With transition-state theory on rev-vdW-DF2//r2SCAN+rVV10, we obtain for the reaction Si-H* + AlMe3 → Si-AlMe2* + CH4 (ligand exchange on a hydrogen-ended surface) on 4H-SiC(0001), with one H on each top Si atom (0.98 nm² cell) (remark: not checked against measurements; on the hexagonally stacked one of this polytype's two terraces) a log10 of the rate of crossing the barrier in s⁻¹ (from the gas at 1 Torr, per free site, 100 °C) of -16.4, a log10 of the rate of crossing the barrier in s⁻¹ (from the gas at 1 Torr, per free site, 200 °C) of -13.0, a log10 of the rate of crossing the barrier in s⁻¹ (from the gas at 1 Torr, per free site, 300 °C) of -10.8, a log10 of the rate of crossing the barrier in s⁻¹ (from the gas at 1 Torr, per free site, 400 °C) of -9.2, a log10 of the rate constant of crossing the barrier in s⁻¹ (from the adsorbed state, 100 °C) of -8.7 and a log10 of the rate constant of crossing the barrier in s⁻¹ (from the adsorbed state, 200 °C) of -4.4.
Calculations on a bilayer of GaSe-type Ga2SSe (Se-Ga-Ga-S from the bottom) on GaS in AbbA BccB stacking (sites lettered from the bottom, anions in capitals, strained to a common lattice) with optB86b-vdW (remark: not checked against measurements) yield a valence band maximum relative to the vacuum above of -6.175 eV and a conduction band minimum relative to the vacuum above of -4.356 eV.
Calculations on a Hg_Ti center in rutile TiO₂ (charge -1, spin 1/2, about Ci symmetry, nucleus: O with 3 Ti at 1.93 to 1.99 Å, 4.59 Å from the atom with the most spin, mean of 4 alike) with HSE06 (remark: this charge is never the stable one) yield a principal ¹⁷O hyperfine value (smallest in size) of 0.08 MHz, a principal ¹⁷O hyperfine value (middle in size) of 0.19 MHz, a principal ¹⁷O hyperfine value (largest in size) of -6.13 MHz and a core-polarization part of the isotropic ¹⁷O hyperfine coupling of 1.74 MHz.
Calculations on interstitial H near the interface of amorphous SiO2 on monolayer MoS2 (0.4 Å into the monolayer MoS2 from interface 1, bonded to 1 O at charge +1, bonded to 1 S at charge -1) with HSE06+D3(BJ) (remark: one site in one model; its depth differs with its charge) yield a net spin moment (charge state +1) of 0.00 μB, a length of the H atom's shortest bond, to O (charge state +1) of 0.968 Å and an intrinsic atomic orbital (IAO) charge of the H atom (charge state +1) of 0.48 e.
With HSE06 ΔSCF on r2SCAN+rVV10 geometries, we obtain for an N atom (in C2H6N; bonded to 2 C, and to Ge of the surface) of the adsorbed product of the step SiH(NMe2)3 → SiH(NMe2)2* + NMe2* on unpassivated germanium (100) in the p(2×2) tilted-dimer structure (θ = 0.78 nm⁻²) (remark: not checked against measurements; the product may have lower forms) a core-level N 1s binding-energy shift (relative to N bonded to 2 C and Si in gaseous SiH(NMe2)3) of -1.35 eV.
Calculations on the reaction Ir(chd)* → Ir(cyclo[CH₂CHCHCHCHCH])* + H* on Ir(100) (chd: 1,3-cyclohexadiene) with rev-vdW-DF2 (remark: this method puts whole depositions too far uphill) yield a reaction energy (each species adsorbed separately) of -0.42 eV.
With PBEsol, we obtain for a Co monomer on Rh(110) (remark: the same calculation in r2SCAN+rVV10 missed its lab check on barriers) a hopping diffusion barrier in the easiest direction of 0.475 eV, a hopping diffusion barrier in the second easiest direction of 1.456 eV and a barrier for exchange with a surface atom of 0.841 eV.
With a mean-field microkinetic model on r2SCAN+rVV10//rev-vdW-DF2 (worse than guessing on published processes), we obtain for thermal ALD of HfSi on Si-terminated HfSi(210) (axes b < c < a) from Hf(CH3)2Cp2, then SiH3N(CH3)2 (doses: 10 Pa for 2 s then 100 Pa for 10 s, with 5 s purges) (remark: this model missed its lab check; the model has no sink for the precursor's carbon, so any that stays limits growth; no growth of HfSi, with solid SiC favoured; that may be false, as this functional puts deposition too far uphill) a net Hf growth per cycle (200 °C) of 0.00 atoms/nm², a net Si growth per cycle (200 °C) of 0.00 atoms/nm², a net Hf growth per cycle (300 °C) of 0.00 atoms/nm², a net Si growth per cycle (300 °C) of 0.00 atoms/nm², a net Hf growth per cycle (400 °C) of 0.00 atoms/nm² and a net Si growth per cycle (400 °C) of 0.00 atoms/nm².
With PBEsol, we obtain for a single Bi adatom on W(211) (remark: the same calculation in r2SCAN+rVV10 missed its lab check on metal adatoms) an adsorption energy from the free atom (negative if bound) of -5.095 eV.
With binary-encounter-Bethe (BEB) theory on G0W0 levels//ωB97X-D3(BJ), we obtain for gaseous POCl (name: chlorooxophosphorus) (remark: not checked against measurements) an electron energy at the peak of the ionization cross section of 76 eV.
Calculations on one substitutional Ga at a first-layer N site on TiN(100) (structural relaxation displaces gallium from the site) with r2SCAN+rVV10 on rescaled rev-vdW-DF2 geometries (remark: the same calculation in rev-vdW-DF2 missed its lab check on pure metals; run without spin, though it may be magnetic) yield a substitution energy (Ga taken from gaseous GaH3 minus 3/2 H2, N returned to gaseous NH3 minus 3/2 H2) of 0.72 eV and a segregation energy (from the like site 4.3 Å deep, negative if this site is favored) of -4.64 eV.
Calculations on the band of the up-and-down vibration of H bonded to three Mo (mixed with the in-plane vibration of H bonded to three Mo; one mode per cell) at the reacting site after the step OMe* → H2C=O* + H* (earlier: OMe is adsorbed alone) on clean Mo(110) surface (1.1 nm² surface cell) with r2SCAN+rVV10 (remark: such values missed their lab check in r2SCAN+rVV10; the product may have lower forms) yield a harmonic wavenumber of 1135 cm-1 and a harmonic wavenumber with D in place of H of 803 cm-1.
With r2SCAN, we obtain for an Ir_Al center in B3 AlP (remark: this charge state isn't settled) a Bader charge of the Ir atom (defect charge 0) of -0.18 e and a Bader charge of the Ir atom (defect charge -1) of -0.17 e.
With PBEsol at r2SCAN's lattice, we obtain for the Hᵢ–Zr_Sc complex in cubic Sc₂O₃ (charge 0, C1 symmetry, local vibrational mode: the highest of 3) a harmonic wavenumber (80-site cell, one k-point) of 1360 cm-1.
Calculations on a Zn atom (bonded to 4 O; 3.83 Å from the defect) at an O vacancy with one H 3.8 Å away (charge -1; as H on metal; the missing O was bonded to 1 Ga and 2 Zn; the metals nearest to the vacant site are In at 1.6 Å, In at 1.8 Å, Zn at 1.9 Å, Zn at 3.5 Å and In at 3.6 Å) in amorphous In-Ga-Zn oxide (In:Ga:Zn = 5:1:3) with LAK on r2SCAN geometries (remark: such values missed their lab check; a learned potential made the glass; it may ionize in a larger cell; metals trap two of the electrons, and in HSE06 such forms are almost never as stable as charge +1; the sign means little, as η is near 1) yield a quadrupole coupling C_Q of ⁶⁷Zn of 17.9 MHz.
Calculations on the nitrogen recoil atom in Si₃N₄ (β-Si₃N₄ structure, on a threefold axis, 3-fold coordinated by Si, 182-atom supercell at 0 K, PKA direction [-0.96 1 -0.04 0.97], 15° from the nearest bond direction, impact parameter 0.5 Å with the Si atom 1.7 Å ahead) with r2SCAN molecular dynamics (remark: not checked against measurements; from the kinematics of one head-on collision with a free atom) yield a minimum H ion energy to give the threshold recoil (for any lasting damage) of 164 eV, a minimum He ion energy to give the threshold recoil (for any lasting damage) of 59.3 eV, a minimum B ion energy to give the threshold recoil (for any lasting damage) of 41.7 eV, a minimum F ion energy to give the threshold recoil (for any lasting damage) of 42.0 eV, a minimum Ar ion energy to give the threshold recoil (for any lasting damage) of 53.3 eV and a minimum As ion energy to give the threshold recoil (for any lasting damage) of 77.2 eV.
Calculations on the gas-phase protolysis ScCp2Cl + CH3CH2OH → Sc(CH3CH2O)Cp2 + HCl with ωB97M-V//ωB97X-D3(BJ) (remark: this method missed its lab check on transition metals' reaction enthalpies) yield a reaction enthalpy at 298 K of 50.7 kJ/mol, a Gibbs energy of reaction at 100 °C and 1 bar of 63.5 kJ/mol, a Gibbs energy of reaction at 200 °C and 1 bar of 67.4 kJ/mol, a Gibbs energy of reaction at 300 °C and 1 bar of 71.2 kJ/mol and a Gibbs energy of reaction at 400 °C and 1 bar of 75.1 kJ/mol.
With rev-vdW-DF2, we obtain for an ordered monolayer of the thiol C6H6S (R-SH → RS* + ½ H2, R = phenyl) on bare Pd(111) surface (molecules packed at 3.81 per nm², 2 to a cell) (remark: this kind of calculation missed its lab check; r2SCAN+rVV10's magnetism here may be an artefact) a monolayer thickness (from the uncoated surface's top atom to the molecules', not counting H) of 4.9 Å.
Calculations on a C atom (in C5H12CuNO; bonded to 3 H and C) of the adsorbed product of the step O-H* + Cu(dmap)2 → O-Cu(dmap)* + Hdmap (dmap = 1-dimethylamino-2-propoxo) on α-cristobalite SiO2(101) with 4.9 single silanols per nm² (coverage 0.61 per nm²) with PBEsol ΔSCF on r2SCAN+rVV10 geometries (remark: its lab check passed, but had no case like this; the product may have lower forms) yield a core-level C 1s binding energy (from the vacuum level of the adsorbate-free surface, calibrated to one measured line) of 290.93 eV.
With PW6B95-D3(BJ)//ωB97X-D3(BJ), we obtain for the homogeneous gas-phase protolytic reaction between Al(CH₃)₂Cl and CH₃CH₂OH producing Al(CH₃CH₂O)(CH₃)Cl and CH₄ a reaction enthalpy at 298 K of -142.4 kJ/mol.
Calculations on N on C's site with added H near the interface of nitrided SiO2 on the polar faces of 4H-SiC (3.8 Å into the 4H-SiC from interface 1, the Si face, (0001), of 4H-SiC against nitrided SiO2) with HSE06 (remark: one site in one model; its depth differs with its charge; not checked against measurements) yield a binding energy (positive if bound) relative to a free H atom (charge +1 before and after) of -0.33 eV and a binding energy (positive if bound) relative to a free H atom (Fermi level at the VBM of 4H-SiC) of 1.82 eV.
Calculations on a Ga atom (bonded to 4 O at 1.81 to 1.86 Å) in a-In-Ga-O (cation ratio In:Ga = 1:2) (defect-free, melt-quenched sample 8) with r2SCAN (remark: such values missed their lab check; a learned potential made the glass) yield a quadrupole coupling C_Q of ⁷¹Ga of 13.9 MHz and a field-gradient asymmetry η of 0.37.
Calculations on the etch step (*Si)2(*SiCl)SiCl + Cl(g) → (*Si)2SiCl2 + *SiCl• (Cl• breaking the Si-Si dimer bond; biaxially strained by +2%) on silicon (100)-(2×1) with a single chlorine on each dimer atom (1.23 nm² supercell) with HSE06-D3(BJ)//r2SCAN+rVV10 (remark: not checked against measurements; the product isn't quite the equation's; without the halogen atom's spin-orbit coupling) yield a reaction energy (from the separated reactants to the product, at the best site found) of -1.81 eV.
Calculations on a V_S–NH complex near the a-HfO₂/monolayer MoS₂ interface (distance to interface 1 = 1.5 Å, in 1L-MoS₂) with r2SCAN+rVV10 (remark: one site in one model; the passivant doesn't stay bonded at the defect; includes a wider rearrangement of the stack; not checked against measurements) yield a binding energy (positive if bound) relative to a free NH radical (charge 0 before and after) of 6.66 eV, a binding energy (positive if bound) relative to a free NH radical (Fermi level at the VBM of monolayer MoS2) of 7.19 eV and a binding energy (positive if bound) relative to a free NH radical (Fermi level at mid-gap of monolayer MoS2) of 6.66 eV.
Calculations on S diffusing outward at the Nb(110) surface (sulfur at 1.6 atoms per nm², moving from its lowest energy minimum at depths of 2.15 to 4.3 Å to its lowest at depths up to 2.15 Å) with rev-vdW-DF2 (remark: not checked against measurements) yield an overall barrier (without zero-point energy) of 1.66 eV, a zero-point correction to the barrier of -0.02 eV and a rate prefactor (300 °C) of 7.3e+12 s⁻¹.
With PBEsol ΔSCF on r2SCAN+rVV10 geometries, we obtain for an S atom (in CH3O3S, which has no bond to the surface; bonded to 3 O and C; accepting an H bond from N) of reacted MeSO3H (split into CH3O3S (with no bond to the surface) and H (on N)) on amorphous Si₂N₂O surface bearing 1.7 NH₂, 3.4 OH and 3.4 NH nm⁻² (θ = 0.85 nm⁻²) (remark: not checked against measurements; one small patch, and a learned potential made the glass; the surface is metastable, as it has a lower form; other products may be lower) a core-level S 2p3/2 binding-energy shift (relative to S bonded to 3 O and C in gaseous MeSO3H) of -2.37 eV.
With harmonic transition-state theory on rev-vdW-DF2, we obtain for the decomposition of SiH₂Cl₂* to SiHCl₂* + H* over silicon-terminated tetragonal WSi₂(112) with preadsorbed chlorine (8.0 atoms/nm²) (supercell area of 1.24 nm²) (remark: this method missed its lab check on clean surfaces' barriers; the layer has a lower arrangement that the search missed; the surface itself rearranges; counts from the reactant's rearranged layer; the top may be too high, as its layer is in a higher form than the reactant's; may include a further rebuilding of the surface) a log10 of the reaction probability per collision from the gas (300 °C, if the layer doesn't block it) of -20.1.
Calculations on S on P's site next to interstitial H in zinc-blende GaP in F-43m (in its lowest form at each charge) with r2SCAN (remark: not checked against measurements) yield a lowest principal value of the elastic dipole (positive if it expands the crystal) (charge 0) of 2.7 eV, a middle principal value of the elastic dipole (positive if it expands the crystal) (charge 0) of 2.7 eV and a highest principal value of the elastic dipole (positive if it expands the crystal) (charge 0) of 5.1 eV.
With HSE06, we obtain for a near-interfacial V_O center in the SiO₂ (amorphous)/β-Ga₂O₃(2̄01) stack (z = 1.3 Å into a-SiO₂ (z = 0 at interface 2), bonding neighbors: 2 Si) (remark: one site in one model; this method missed its lab check) an isotropic Si-29 hyperfine coupling of the atom with the most spin (charge state +1) of -1230.8 MHz.
With r2SCAN ΔSCF, we obtain for a Zn atom (with a share of the trapped electrons; neighbours O at 1.94, 1.99 and 2.17 Å; nearest metal Zn at 2.44 Å; 1.83 Å from the defect) at an O vacancy holding one H (charge -1; as H on metal; the missing O was bonded to 4 Zn; nearest metals Zn at 1.8 Å, Zn at 1.8 Å, Zn at 2.0 Å, Zn at 2.1 Å and Zn at 2.9 Å) in a-In-Zn-O (cation ratio In:Zn = 1:2) (remark: not checked against measurements; a learned potential made the glass; it may ionize in a larger cell; metals trap two of the electrons, and in HSE06 such forms are almost never as stable as charge +1; without the cell's charged background, about 0.2 eV higher per unit of positive charge) a core-level Zn 2p binding-energy shift (relative to its element's mean in the defect-free film) of 0.24 eV.
With HSE06, we obtain for substitutional Si on an Al site near the amorphous Al₂O₃/amorphous SiO₂ interface (z = 1.7 Å into a-Al₂O₃ (z = 0 at interface 2), bonding neighbors: 4 O) (remark: one site in one model; includes a wider rearrangement of the stack; not converged with the cell's size; an unsure charge correction; this method missed its lab check; includes rebonding) a mass-weighted displacement ΔQ between the charge states (+1/-1) of 19.3 amu^½ Å.
With PBEsol, we obtain for random substitution of aluminum by silver in CuAl₂ intermetallic in #140 (Al-site fraction 4%, overall site fraction 2.9/100) a root-mean-square displacement of the atoms from their lattice sites of 0.05 Å and a largest principal strain against the perfect crystal at equal volume (in any cell, uncertain by up to 2 points) of 1.0 %.